| Compound | Symmetry | Case | Method | d(In–P) of the most stretched bond at tensile strain ε = 12.5% [Å] | d(In–P) of the most stretched bond at tensile strain ε = 15% [Å] | d(In–P) of the most stretched bond at tensile strain ε = 17.5% [Å] | d(In–P) of the most stretched bond at tensile strain ε = 18.8% [Å] | d(In–P) of the most stretched bond at tensile strain ε = 20% [Å] |
|---|---|---|---|---|---|---|---|---|
| InP | F-43m | ordered alloy with Sn on 1 of 8 In sites, neutral In7SnP8 cell of symmetry F-43m, in tension along [111], other stresses relaxed | r²SCAN | 2.820 | 2.911 | 3.057 | 3.117 | 3.239 |